Relaxed structures from a DFT study of Mg on B's site beside a vacancy of N in free-standing monolayer h-BN

They can include metastable forms and reference structures, such as a clean host or a free molecule. Learned potentials proposed many of the starting structures, and made any amorphous part.

A slab (B80MgN80, charge +1, net moment 1 μB), relaxed in HSE06:
161
Lattice="22.4557 0 0 -11.2278 19.4472 0 0 0 16" pbc="T T F"
N 0 10.097 7.241
N 2.497 10.094 7.241
B -1.249 10.817 7.245
B 1.249 10.817 7.24
N -1.249 12.255 7.25
N 1.249 12.255 7.246
B 9.976 0.003 7.328
B 12.48 0.003 7.331
N 9.972 1.442 7.33
N 12.484 1.442 7.335
B 8.719 2.158 7.334
B 11.228 2.158 7.326
B 13.736 2.159 7.344
N 6.217 3.597 7.35
N 8.722 3.597 7.321
N 11.228 3.597 7.317
N 13.734 3.597 7.332
B 7.476 4.316 7.32
B 9.977 4.315 7.309
B 12.479 4.315 7.315
B 14.98 4.316 7.336
N -2.489 5.774 7.342
N 0 5.796 7.348
N 2.49 5.774 7.329
N 4.98 5.757 7.308
N 7.477 5.754 7.295
N 9.978 5.753 7.294
N 12.478 5.753 7.301
N 14.979 5.754 7.314
N 17.476 5.757 7.328
B -3.743 6.493 7.314
B -1.253 6.512 7.319
B 1.253 6.512 7.312
B 3.744 6.492 7.296
B 6.234 6.478 7.288
B 8.73 6.474 7.287
B 11.228 6.472 7.293
B 13.726 6.474 7.3
B 16.222 6.478 7.308
N -3.741 7.927 7.282
N -1.249 7.94 7.275
N 1.249 7.94 7.267
N 3.741 7.927 7.263
N 6.234 7.917 7.268
N 8.73 7.912 7.28
N 11.228 7.911 7.29
N 13.726 7.912 7.293
N 16.222 7.917 7.289
B -4.992 8.645 7.279
B 4.992 8.645 7.259
B 7.485 8.635 7.275
B 9.98 8.631 7.291
B 12.476 8.631 7.298
B 14.971 8.635 7.292
B -2.499 8.658 7.267
B 0 8.663 7.258
B 2.5 8.658 7.254
N -4.99 10.083 7.274
N -2.497 10.093 7.252
N 4.99 10.083 7.256
N 7.484 10.075 7.285
N 9.98 10.07 7.313
N 12.476 10.07 7.319
N 14.972 10.075 7.3
B -3.746 10.811 7.264
B 3.746 10.811 7.251
B 6.239 10.799 7.28
B 8.733 10.79 7.319
B 11.228 10.787 7.341
B 13.723 10.791 7.328
B 16.217 10.799 7.295
N -6.238 12.239 7.317
N -3.745 12.25 7.274
N 3.745 12.25 7.265
N 6.239 12.239 7.308
B -4.994 12.965 7.307
B -2.498 12.973 7.267
B 0 12.976 7.253
B 2.498 12.973 7.262
B 4.994 12.965 7.3
N -4.996 14.407 7.333
N -2.499 14.414 7.284
N 0 14.416 7.269
N 2.5 14.414 7.283
N 4.996 14.407 7.332
B -3.748 15.13 7.315
B -1.25 15.134 7.283
B 1.25 15.134 7.283
B 3.748 15.13 7.316
N -3.753 16.573 7.333
N -1.251 16.575 7.302
N 1.252 16.575 7.303
N 3.753 16.573 7.337
B -2.501 17.292 7.321
B 0 17.293 7.308
B 2.501 17.292 7.325
N -2.506 18.733 7.333
N 0 18.733 7.322
N 2.507 18.733 7.34
B 4.971 0.001 7.429
B 7.472 0.002 7.355
B 14.984 0.002 7.365
B 17.485 0.001 7.44
N 4.936 1.444 7.428
N 7.459 1.442 7.356
N 14.997 1.442 7.367
N 17.52 1.444 7.439
B 6.208 2.16 7.376
B 16.248 2.16 7.389
N 3.712 3.598 7.405
N 16.239 3.597 7.367
N 18.744 3.598 7.418
B -2.493 4.346 7.406
B 2.493 4.346 7.396
B 4.978 4.32 7.351
B 17.478 4.32 7.368
B 0 4.386 7.431
N 8.733 12.231 7.367
N 11.228 12.227 7.399
N 13.723 12.231 7.373
B 9.981 12.943 7.427
B 12.475 12.943 7.429
B 7.486 12.951 7.363
B 14.97 12.951 7.368
N -7.486 14.392 7.42
N 7.486 14.391 7.42
B -6.243 15.119 7.391
B 6.243 15.118 7.393
N -6.25 16.566 7.419
N 6.25 16.566 7.425
B -5.001 17.288 7.374
B 5.001 17.288 7.38
N -5.011 18.733 7.381
N 5.011 18.733 7.391
B 3.686 2.164 7.464
B 18.77 2.164 7.474
N -1.225 3.633 7.476
N 1.226 3.633 7.471
N 9.981 14.382 7.524
N 12.475 14.383 7.523
B 8.732 15.094 7.521
B 13.724 15.095 7.518
B -7.494 17.273 7.516
B 7.494 17.272 7.524
N -7.507 18.728 7.499
N 7.507 18.727 7.509
N 2.377 1.444 7.583
N 20.079 1.443 7.588
B -1.162 2.235 7.591
B 1.165 2.236 7.587
B 11.228 15.095 7.595
N -8.731 16.536 7.61
N 8.731 16.535 7.617
N 11.228 16.532 7.748
B -8.755 19.419 7.66
B 8.753 19.421 7.666
B 9.972 17.234 7.798
B 12.485 17.237 7.793
N -9.894 18.648 8.03
N 9.891 18.646 8.042
Mg 0.004 0.41 8.76

A slab (B80MgN80), relaxed in HSE06:
161
Lattice="22.4557 0 0 -11.2278 19.4472 0 0 0 16" pbc="T T F"
B 0 12.97 7.249
N 0 14.409 7.242
B 1.249 15.129 7.25
B 9.977 0.001 7.307
B 12.478 0.001 7.295
B 14.979 0 7.323
N 9.974 1.442 7.334
N 12.481 1.442 7.318
N 14.989 1.442 7.346
B 11.228 2.159 7.333
B 13.735 2.159 7.335
N 13.73 3.6 7.347
N 14.976 5.758 7.346
B -3.743 6.487 7.35
B 16.221 6.48 7.341
N -3.742 7.925 7.313
N -1.249 7.933 7.32
N 1.248 7.933 7.343
N 16.219 7.92 7.324
B -4.992 8.645 7.309
B 14.97 8.643 7.342
B -2.498 8.652 7.3
B 0 8.654 7.313
B 2.498 8.652 7.339
N -4.991 10.084 7.299
N -2.496 10.088 7.276
N 0 10.09 7.282
N 2.496 10.088 7.309
B -3.746 10.808 7.281
B -1.249 10.811 7.267
B 1.249 10.81 7.282
B 3.745 10.808 7.32
B 16.215 10.804 7.332
N -6.239 12.242 7.349
N -3.744 12.246 7.277
N -1.248 12.249 7.252
N 1.248 12.249 7.262
N 3.743 12.246 7.303
B -4.994 12.966 7.316
B -2.498 12.969 7.26
B 2.497 12.969 7.274
B 4.993 12.965 7.339
N -4.992 14.404 7.33
N -2.497 14.408 7.26
N 2.496 14.408 7.264
N 4.991 14.404 7.337
B -3.747 15.127 7.295
B -1.249 15.129 7.251
B 3.746 15.127 7.294
N -3.747 16.568 7.305
N -1.249 16.57 7.259
N 1.249 16.57 7.254
N 3.746 16.568 7.292
B -2.5 17.289 7.288
B 0 17.289 7.262
B 2.499 17.288 7.274
B 4.998 17.285 7.346
N -2.5 18.731 7.31
N 0 18.731 7.283
N 2.5 18.73 7.289
N 4.996 18.729 7.347
B 7.477 0 7.355
N 7.466 1.442 7.386
B 6.21 2.157 7.443
B 8.721 2.159 7.368
B 16.245 2.157 7.394
N 6.222 3.599 7.444
N 8.725 3.6 7.386
N 11.228 3.6 7.352
N 16.233 3.599 7.385
B 7.476 4.318 7.412
B 9.977 4.318 7.372
B 12.478 4.318 7.35
B 14.979 4.318 7.357
B 17.477 4.317 7.4
N -2.491 5.769 7.385
N 0 5.784 7.409
N 2.491 5.769 7.428
N 4.982 5.758 7.426
N 7.479 5.758 7.407
N 9.978 5.759 7.381
N 12.477 5.759 7.357
N 17.473 5.758 7.359
B -1.252 6.5 7.369
B 1.251 6.5 7.392
B 3.742 6.488 7.407
B 6.234 6.48 7.407
B 8.73 6.48 7.395
B 11.228 6.48 7.373
B 13.725 6.48 7.35
N 3.742 7.925 7.37
N 6.235 7.92 7.391
N 8.731 7.919 7.4
N 11.228 7.919 7.388
N 13.724 7.92 7.355
B 4.991 8.645 7.37
B 7.485 8.642 7.397
B 9.98 8.642 7.407
B 12.475 8.642 7.385
N 4.99 10.083 7.352
N 7.485 10.082 7.403
N 9.98 10.081 7.438
N 12.475 10.081 7.418
N 14.969 10.082 7.354
B 6.239 10.804 7.378
B 8.734 10.805 7.441
B 13.72 10.806 7.409
N 6.238 12.242 7.381
B 7.486 12.962 7.447
B 14.968 12.963 7.426
B -6.241 15.122 7.412
B 6.241 15.121 7.411
N -6.238 16.561 7.435
N 6.238 16.561 7.421
B -4.998 17.285 7.367
N -4.996 18.729 7.378
B 6.247 19.441 7.435
N 4.95 1.443 7.505
N 17.505 1.443 7.46
B 18.763 2.155 7.541
N -1.231 3.622 7.535
N 3.719 3.596 7.517
N 18.736 3.596 7.466
B -2.493 4.334 7.459
B 2.493 4.335 7.497
B 4.978 4.317 7.46
B 0 4.364 7.496
B 11.228 10.805 7.463
N 8.734 12.243 7.484
N 11.228 12.241 7.538
N 13.72 12.243 7.462
N -7.484 14.397 7.473
N 7.483 14.397 7.48
N 7.471 18.721 7.543
B -6.247 19.441 7.47
B 3.692 2.154 7.583
N 1.23 3.622 7.554
B 9.983 12.969 7.566
B 12.473 12.969 7.558
B 8.729 15.116 7.622
B 13.726 15.116 7.623
B -7.488 17.273 7.583
B 7.488 17.274 7.564
N -7.471 18.721 7.57
N 2.404 1.439 7.743
N 20.049 1.44 7.714
B -1.189 2.216 7.691
B 1.186 2.216 7.707
N 9.982 14.403 7.676
N 12.474 14.402 7.675
N -8.719 16.542 7.727
N 8.718 16.542 7.715
B 11.228 15.14 7.797
B -8.714 19.387 7.887
B 8.713 19.388 7.858
N 11.227 16.563 8.032
B 9.938 17.275 8.043
B -9.939 17.274 8.056
N -9.8 18.653 8.334
N 9.8 18.657 8.306
Mg -0.003 0.359 8.758

A slab (B80MgN80), relaxed in HSE06:
161
Lattice="22.4557 0 0 -11.2278 19.4472 0 0 0 16" pbc="T T F"
B 0 12.97 7.247
N 0 14.409 7.241
B -1.249 15.129 7.249
B 7.477 0 7.331
B 9.977 0.001 7.291
B 12.479 0.001 7.291
B 14.979 0 7.332
N 9.975 1.442 7.314
N 12.481 1.442 7.314
B 8.721 2.159 7.341
B 11.228 2.159 7.323
B 13.735 2.159 7.341
N 11.228 3.6 7.344
N -3.742 7.925 7.334
N -1.249 7.932 7.319
N 1.249 7.933 7.321
N 3.742 7.925 7.337
B -4.992 8.645 7.339
B 4.992 8.645 7.343
B -2.498 8.651 7.311
B 0 8.654 7.302
B 2.498 8.652 7.314
N -4.991 10.084 7.329
N -2.496 10.088 7.286
N 0 10.09 7.273
N 2.496 10.088 7.289
N 4.991 10.084 7.333
B -3.746 10.808 7.3
B -1.249 10.81 7.268
B 1.249 10.81 7.27
B 3.746 10.808 7.304
N -3.744 12.246 7.293
N -1.248 12.249 7.254
N 1.248 12.249 7.255
N 3.744 12.246 7.297
B -4.993 12.965 7.334
B -2.497 12.969 7.267
B 2.497 12.969 7.27
B 4.993 12.965 7.338
N -4.991 14.404 7.339
N -2.497 14.408 7.263
N 2.497 14.408 7.265
N 4.991 14.404 7.343
B -3.747 15.127 7.297
B 1.249 15.129 7.25
B 3.747 15.127 7.3
N -3.746 16.568 7.297
N -1.249 16.57 7.253
N 1.249 16.57 7.254
N 3.746 16.568 7.3
B -2.5 17.288 7.276
B 0 17.289 7.257
B 2.5 17.288 7.278
N -2.5 18.73 7.292
N 0 18.731 7.274
N 2.5 18.73 7.292
N 7.466 1.442 7.356
N 14.99 1.442 7.356
B 6.21 2.157 7.411
B 16.246 2.157 7.41
N 6.222 3.599 7.408
N 8.725 3.6 7.359
N 13.731 3.599 7.358
N 16.234 3.599 7.406
B 4.978 4.317 7.424
B 7.477 4.318 7.379
B 9.977 4.318 7.357
B 12.479 4.318 7.356
B 14.979 4.318 7.378
B 17.477 4.317 7.422
N -2.491 5.769 7.396
N 0 5.784 7.399
N 2.491 5.769 7.398
N 4.982 5.758 7.388
N 7.48 5.758 7.377
N 9.978 5.759 7.372
N 12.477 5.759 7.371
N 14.976 5.758 7.375
N 17.473 5.758 7.385
B -3.743 6.488 7.37
B -1.251 6.5 7.369
B 1.251 6.5 7.37
B 3.743 6.488 7.372
B 6.234 6.48 7.375
B 8.731 6.48 7.379
B 11.228 6.48 7.381
B 13.725 6.48 7.377
B 16.221 6.48 7.372
N 6.236 7.92 7.364
N 8.732 7.919 7.391
N 11.228 7.919 7.404
N 13.724 7.919 7.389
N 16.22 7.92 7.36
B 7.486 8.642 7.383
B 9.98 8.642 7.414
B 12.475 8.642 7.413
B 14.97 8.643 7.379
N 7.486 10.082 7.397
N 14.97 10.082 7.393
B -6.24 10.804 7.364
B 6.24 10.804 7.369
B 8.735 10.805 7.447
B 13.721 10.805 7.444
N -6.238 12.242 7.376
N 6.238 12.242 7.38
B -6.241 15.122 7.418
B 6.241 15.122 7.422
N -6.238 16.561 7.431
N 6.238 16.561 7.434
B -4.998 17.285 7.356
B 4.998 17.285 7.359
N -4.996 18.729 7.358
N 4.996 18.729 7.36
B -6.247 19.441 7.449
N 4.95 1.443 7.476
N 17.505 1.443 7.477
N -1.231 3.622 7.539
N 1.231 3.622 7.54
N 3.719 3.596 7.485
N 18.736 3.596 7.484
B -2.493 4.334 7.47
B 2.493 4.334 7.471
B 0 4.364 7.489
N 9.981 10.081 7.452
N 12.475 10.081 7.45
B 11.228 10.805 7.486
N 8.735 12.243 7.494
N 13.721 12.243 7.491
B 7.487 12.962 7.454
B 14.969 12.962 7.45
N -7.484 14.397 7.487
N 7.484 14.397 7.491
B 6.247 19.441 7.45
B 3.692 2.155 7.557
B 18.764 2.155 7.557
N 11.228 12.241 7.56
B 9.983 12.969 7.582
B 12.473 12.969 7.58
B -8.729 15.116 7.633
B 8.73 15.116 7.635
B -7.488 17.274 7.577
B 7.488 17.274 7.579
N -7.471 18.721 7.557
N 7.471 18.721 7.559
N 2.406 1.44 7.726
N 20.05 1.44 7.726
B -1.188 2.216 7.696
B 1.188 2.216 7.696
N 9.982 14.403 7.691
N 12.474 14.403 7.69
N -8.718 16.543 7.728
N 8.718 16.543 7.73
B 11.228 15.141 7.809
B -8.713 19.388 7.873
B 8.713 19.388 7.874
N 11.228 16.564 8.04
B -9.938 17.276 8.056
B 9.939 17.276 8.056
N -9.799 18.657 8.323
N 9.8 18.657 8.323
Mg 0 0.361 8.759

A slab (B80MgN80, charge -1, net moment 1 μB), relaxed in HSE06:
161
Lattice="22.4557 0 0 -11.2278 19.4472 0 0 0 16" pbc="T T F"
B 7.462 -0.001 7.203
B 9.973 0.001 7.187
B 12.483 0.001 7.198
B 14.993 -0.001 7.233
N 7.451 1.44 7.231
N 9.97 1.441 7.212
N 12.486 1.441 7.225
B 8.708 2.154 7.232
B 11.228 2.155 7.231
N -2.496 10.096 7.239
N 0 10.1 7.225
N 2.496 10.096 7.226
B -3.745 10.811 7.242
B -1.249 10.816 7.217
B 1.249 10.816 7.211
B 3.745 10.811 7.23
N -3.745 12.25 7.219
N -1.249 12.256 7.189
N 1.249 12.256 7.188
N 3.745 12.25 7.216
B -4.995 12.968 7.245
B -2.499 12.973 7.191
B 0 12.975 7.177
B 2.499 12.973 7.193
B 4.995 12.969 7.248
N -4.994 14.406 7.232
N -2.498 14.412 7.172
N 0 14.415 7.16
N 2.498 14.413 7.18
N 4.994 14.406 7.246
B -3.751 15.131 7.191
B -1.251 15.134 7.159
B 1.251 15.134 7.165
B 3.751 15.131 7.207
N -3.751 16.57 7.179
N -1.251 16.573 7.154
N 1.251 16.573 7.163
N 3.751 16.57 7.202
B -5.009 17.288 7.222
B -2.505 17.291 7.165
B 0 17.292 7.161
B 2.505 17.291 7.184
N -5.009 18.729 7.214
N -2.506 18.731 7.176
N 0 18.732 7.176
N 2.506 18.731 7.198
N 5.008 18.729 7.248
N 4.921 1.439 7.315
N 15.004 1.44 7.263
B 6.18 2.149 7.275
B 16.276 2.149 7.312
B 13.748 2.154 7.256
N 6.207 3.593 7.286
N 8.717 3.595 7.255
N 11.228 3.596 7.257
N 13.738 3.595 7.28
N 16.248 3.593 7.324
B 4.952 4.304 7.309
B 7.461 4.309 7.272
B 9.972 4.311 7.264
B 12.484 4.311 7.277
B 14.995 4.309 7.305
B 17.504 4.304 7.347
N -2.482 5.771 7.349
N 0 5.808 7.346
N 2.482 5.771 7.323
N 4.972 5.753 7.293
N 7.473 5.752 7.279
N 9.976 5.753 7.283
N 12.48 5.752 7.296
N 14.983 5.752 7.312
N 17.484 5.753 7.331
B -3.729 6.481 7.325
B -1.247 6.507 7.327
B 1.247 6.507 7.314
B 3.729 6.481 7.293
B 6.222 6.471 7.281
B 8.724 6.471 7.286
B 11.228 6.472 7.299
B 13.732 6.471 7.309
B 16.234 6.471 7.316
N -3.738 7.927 7.294
N -1.248 7.946 7.284
N 1.248 7.946 7.272
N 3.738 7.927 7.265
N 6.231 7.916 7.276
N 8.729 7.913 7.3
N 11.228 7.913 7.321
N 13.727 7.913 7.32
N 16.225 7.916 7.307
B -4.986 8.642 7.29
B 4.986 8.642 7.263
B 7.481 8.637 7.292
B 9.979 8.635 7.326
B 12.477 8.635 7.335
B 14.975 8.636 7.315
B -2.496 8.656 7.272
B 0 8.661 7.26
B 2.496 8.656 7.253
N -4.989 10.084 7.271
N 4.99 10.084 7.251
N 7.484 10.078 7.304
N 14.972 10.077 7.32
B -6.238 10.803 7.292
B 6.239 10.803 7.279
N -6.239 12.241 7.288
N 6.239 12.241 7.286
B -6.247 15.126 7.298
B 6.247 15.126 7.317
N -6.246 16.562 7.293
N 6.246 16.562 7.321
B 5.008 17.288 7.251
B -6.273 19.441 7.289
B 6.273 19.441 7.324
N 17.535 1.439 7.351
B 3.628 2.138 7.386
B 18.828 2.138 7.418
N -1.21 3.627 7.445
N 1.211 3.627 7.432
N 3.698 3.59 7.352
N 18.758 3.59 7.386
B -2.461 4.32 7.396
B 2.462 4.32 7.371
B 0 4.376 7.404
N 9.98 10.075 7.36
N 12.476 10.075 7.366
B 8.734 10.802 7.353
B 11.228 10.801 7.397
B 13.722 10.802 7.36
N 8.735 12.239 7.396
N 13.721 12.239 7.397
B 7.489 12.964 7.355
B 14.967 12.963 7.352
N -7.487 14.397 7.372
N 7.486 14.397 7.385
B -7.503 17.282 7.426
N -7.494 18.721 7.387
N 7.494 18.721 7.42
N 2.351 1.43 7.505
N 20.106 1.43 7.529
B -1.039 2.185 7.533
B 1.04 2.185 7.522
N 11.228 12.236 7.466
B 9.983 12.968 7.484
B 12.473 12.968 7.482
B 8.735 15.122 7.526
B 13.721 15.122 7.512
B 7.502 17.282 7.453
N 9.982 14.398 7.589
N 12.474 14.399 7.583
N -8.727 16.545 7.586
N 8.727 16.544 7.606
B 11.228 15.143 7.706
B -8.757 19.406 7.685
B 8.758 19.405 7.712
N 11.229 16.558 7.931
B -9.948 17.293 7.922
B 9.95 17.292 7.937
N -9.828 18.669 8.17
N 9.831 18.667 8.192
Mg 0.006 0.383 8.846

A slab (B80MgN80, charge +1, net moment 1 μB), relaxed in rev-vdW-DF2:
161
Lattice="22.5838 0 0 -11.2919 19.5581 0 0 0 16" pbc="T T F"
B 10.034 0.002 7.239
B 12.55 0.002 7.241
N 0 14.494 7.249
B -1.256 15.218 7.248
B 1.256 15.218 7.241
N -1.257 16.666 7.231
N 1.257 16.667 7.227
B -2.514 17.389 7.246
B 0 17.39 7.225
B 2.514 17.389 7.241
N -2.517 18.838 7.246
N 0 18.839 7.228
N 2.517 18.838 7.247
B 7.519 0.002 7.28
B 15.065 0.002 7.283
N 7.507 1.451 7.294
N 10.031 1.45 7.253
N 12.553 1.451 7.257
N 15.077 1.451 7.304
B 6.249 2.172 7.346
B 8.771 2.171 7.277
B 11.292 2.172 7.262
B 13.812 2.172 7.287
N 8.774 3.619 7.295
N 11.292 3.619 7.284
N 13.81 3.619 7.31
B 7.52 4.343 7.324
B 10.035 4.342 7.297
B 12.549 4.342 7.307
B 15.064 4.343 7.346
N 7.522 5.79 7.335
N 10.035 5.789 7.322
N 12.549 5.789 7.333
B 8.78 6.514 7.336
B 11.292 6.513 7.34
N -2.51 10.148 7.346
N 2.511 10.148 7.334
N 5.019 10.141 7.344
N 0 10.15 7.336
B -3.766 10.87 7.35
B -1.256 10.874 7.327
B 1.256 10.875 7.32
B 3.767 10.871 7.327
N -3.765 12.317 7.333
N -1.255 12.322 7.299
N 1.256 12.322 7.29
N 3.766 12.318 7.307
B -2.512 13.044 7.301
B 0 13.047 7.277
B 2.512 13.044 7.283
B 5.021 13.038 7.326
N -5.022 14.488 7.345
N -2.513 14.493 7.276
N 2.513 14.493 7.259
N 5.023 14.488 7.317
B -3.768 15.215 7.296
B 3.768 15.215 7.276
N -3.771 16.665 7.277
N 3.771 16.665 7.264
B -5.025 17.386 7.321
B 5.025 17.387 7.31
N -5.03 18.837 7.312
N 5.03 18.838 7.311
B 5.008 -0.002 7.389
B 17.575 -0.001 7.391
N 4.976 1.451 7.406
N 17.608 1.451 7.416
B 16.335 2.172 7.36
N 3.74 3.618 7.45
N 6.256 3.619 7.351
N 16.327 3.619 7.372
B 5.008 4.344 7.388
B 17.575 4.344 7.409
N -2.505 5.804 7.437
N 2.505 5.804 7.428
N 5.01 5.791 7.376
N 15.062 5.79 7.362
N 17.573 5.791 7.399
B -3.765 6.527 7.405
B -1.259 6.542 7.426
B 1.259 6.542 7.423
B 3.765 6.527 7.389
B 6.271 6.516 7.354
B 13.804 6.513 7.358
B 16.313 6.516 7.381
N -3.763 7.971 7.382
N -1.256 7.981 7.383
N 1.256 7.981 7.382
N 3.763 7.971 7.367
N 6.271 7.964 7.355
N 8.781 7.961 7.357
N 11.292 7.96 7.371
N 13.803 7.961 7.382
N 16.313 7.964 7.384
B -5.02 8.694 7.379
B -2.513 8.703 7.369
B 0 8.707 7.367
B 2.513 8.704 7.361
B 5.02 8.694 7.354
B 7.528 8.688 7.36
B 10.038 8.685 7.379
B 12.546 8.685 7.393
B 15.056 8.688 7.391
N -5.019 10.141 7.371
N 7.528 10.136 7.374
N 10.037 10.133 7.413
N 12.547 10.133 7.428
N 15.056 10.135 7.406
B 6.275 10.862 7.358
B 8.783 10.858 7.409
B 11.292 10.857 7.446
B 13.801 10.858 7.435
B 16.309 10.862 7.391
N -6.273 12.31 7.395
N 6.274 12.31 7.361
N 8.784 12.307 7.445
B -5.021 13.038 7.357
B 7.529 13.03 7.413
B 15.056 13.03 7.443
N 7.528 14.477 7.439
B -6.277 15.205 7.401
B 6.278 15.205 7.376
N -6.28 16.658 7.398
N 6.28 16.659 7.381
B 3.717 2.173 7.488
B 18.866 2.173 7.499
N 18.844 3.618 7.465
B -2.508 4.364 7.484
B 0 4.398 7.523
B 2.509 4.364 7.474
N 0 5.821 7.456
N 11.292 12.304 7.5
N 13.8 12.307 7.47
B 10.039 13.029 7.512
B 12.545 13.028 7.525
N -7.527 14.477 7.465
B -7.531 17.374 7.514
B 7.531 17.374 7.504
N -7.527 18.831 7.491
N 7.528 18.832 7.488
N 2.416 1.448 7.636
N 20.168 1.448 7.641
N -1.237 3.645 7.556
N 1.237 3.645 7.551
N 10.038 14.476 7.598
N 12.546 14.476 7.609
B 8.78 15.192 7.555
B 13.804 15.191 7.572
N -8.775 16.636 7.64
N 8.776 16.636 7.629
B -1.191 2.233 7.661
B 1.191 2.233 7.658
B 11.292 15.207 7.69
B -8.778 19.518 7.731
B 8.778 19.518 7.731
N 11.292 16.647 7.86
B -10.015 17.359 7.886
B 10.014 17.358 7.882
N -9.902 18.762 8.138
N 9.901 18.761 8.138
Mg -0.001 0.387 8.775

A slab (B80MgN80), relaxed in rev-vdW-DF2:
161
Lattice="22.5838 0 0 -11.2919 19.5581 0 0 0 16" pbc="T T F"
B 7.52 -0.001 7.298
B 10.034 0 7.276
B 12.549 0 7.29
B 15.063 -0.001 7.336
N 7.51 1.45 7.321
N 10.032 1.45 7.297
N 12.552 1.45 7.315
B 8.772 2.171 7.314
B 11.292 2.171 7.315
B 13.812 2.171 7.347
N 8.775 3.62 7.332
N 11.292 3.62 7.337
B 7.52 4.343 7.35
B 10.034 4.343 7.339
N 1.255 7.976 7.329
N 3.763 7.969 7.324
N 6.272 7.965 7.342
B -2.512 8.699 7.349
B 0 8.701 7.324
B 2.512 8.699 7.31
B 5.02 8.694 7.324
N -2.51 10.144 7.321
N 0 10.145 7.295
N 2.51 10.144 7.287
N 5.019 10.14 7.313
B -3.767 10.868 7.329
B -1.256 10.87 7.296
B 1.256 10.87 7.281
B 3.766 10.868 7.293
B 6.275 10.866 7.344
N -3.765 12.314 7.312
N -1.255 12.317 7.277
N 1.255 12.317 7.266
N 3.765 12.315 7.288
B -5.021 13.038 7.336
B -2.511 13.041 7.284
B 0 13.042 7.263
B 2.511 13.041 7.272
B 5.021 13.038 7.323
N -5.019 14.485 7.327
N -2.51 14.489 7.269
N 0 14.49 7.252
N 2.51 14.489 7.269
N 5.019 14.485 7.333
B -3.768 15.212 7.288
B -1.256 15.214 7.254
B 1.256 15.214 7.256
B 3.767 15.212 7.298
N -3.767 16.661 7.277
N -1.256 16.663 7.25
N 1.256 16.663 7.256
N 3.767 16.661 7.301
B -5.026 17.382 7.322
B -2.513 17.386 7.261
B 0 17.387 7.255
B 2.513 17.386 7.279
N -5.023 18.834 7.318
N -2.513 18.836 7.269
N 0 18.836 7.269
N 2.513 18.836 7.293
N 4.983 1.45 7.436
N 15.073 1.45 7.363
B 6.248 2.169 7.373
B 16.335 2.169 7.423
N 6.259 3.619 7.374
N 13.808 3.62 7.369
N 16.324 3.619 7.427
B 5.008 4.342 7.398
B 12.549 4.343 7.36
B 15.063 4.343 7.397
B 17.575 4.342 7.45
N -2.506 5.801 7.433
N 0 5.813 7.419
N 2.506 5.8 7.391
N 5.012 5.791 7.367
N 7.523 5.791 7.351
N 10.035 5.792 7.354
N 12.548 5.792 7.375
N 15.06 5.791 7.399
N 17.572 5.791 7.42
B -3.765 6.524 7.409
B -1.259 6.535 7.4
B 1.258 6.535 7.377
B 3.764 6.524 7.358
B 6.271 6.517 7.352
B 8.781 6.517 7.355
B 11.292 6.517 7.371
B 13.803 6.517 7.39
B 16.313 6.517 7.403
N -3.764 7.97 7.375
N -1.256 7.976 7.353
N 8.781 7.965 7.366
N 11.292 7.965 7.39
N 13.802 7.965 7.399
N 16.312 7.965 7.391
B -5.02 8.694 7.374
B 7.528 8.692 7.358
B 10.037 8.692 7.391
B 12.546 8.692 7.407
B 15.055 8.692 7.397
N -5.019 10.14 7.358
N 7.529 10.139 7.369
N 10.037 10.139 7.424
N 12.546 10.139 7.435
N 15.055 10.139 7.401
B 8.784 10.867 7.417
B 13.799 10.867 7.435
B 16.308 10.865 7.378
N -6.274 12.311 7.376
N 6.274 12.311 7.356
B 7.529 13.036 7.426
B 15.054 13.036 7.433
B -6.277 15.207 7.39
B 6.276 15.207 7.408
N -6.273 16.654 7.393
N 6.272 16.654 7.428
B 5.025 17.382 7.358
N 5.022 18.835 7.364
B -6.281 19.551 7.406
N 17.6 1.45 7.488
B 3.72 2.167 7.526
N 1.24 3.639 7.54
N 3.743 3.617 7.461
N 18.84 3.617 7.51
B -2.509 4.358 7.5
B 0 4.385 7.505
B 2.508 4.358 7.461
B 11.292 10.867 7.46
N 8.784 12.313 7.461
N 11.292 12.312 7.528
N 13.799 12.313 7.47
B 10.04 13.044 7.548
B 12.544 13.044 7.55
N -7.527 14.479 7.457
N 7.526 14.48 7.467
B -7.53 17.372 7.534
N -7.512 18.826 7.515
B 6.28 19.551 7.455
B 18.863 2.167 7.573
N -1.24 3.64 7.562
B -8.78 15.204 7.596
B 8.779 15.204 7.611
B 7.529 17.371 7.571
N 7.511 18.826 7.56
N 2.431 1.447 7.699
N 20.154 1.447 7.735
B -1.204 2.225 7.709
B 1.206 2.225 7.689
N 10.039 14.486 7.659
N 12.545 14.486 7.654
N -8.768 16.638 7.687
N 8.768 16.638 7.714
B 11.292 15.228 7.777
B -8.759 19.499 7.838
B 8.76 19.498 7.876
N 11.293 16.659 8.012
B -9.995 17.376 8.021
B 9.997 17.375 8.041
N -9.855 18.766 8.285
N 9.858 18.763 8.314
Mg 0.006 0.369 8.75
